Pd-Au-Cu compound Pd3Au3Cu2 (space group Immm), (100) slab, 7.8 Å thick layer / DFT-HSE06 (remark: doubtful: it includes the strain energy of another functional's geometry) / surface energy 1.37 J/m2
scandium aluminum nitride Sc6AlN7 (space group C2/m) / DFT-PBEsol / formation energy -1.91 eV/atom
TiTaC (space group P3m1) / optB88-vdW / computed band gap 0.00 eV
Ge1 Hf2 O8 Zr1 (space group I-42m), neutral vacancy on the O sublattice (3-fold site), 24-atom supercell, elemental reference states / DFT-PBEsol / formation energy 6.23 eV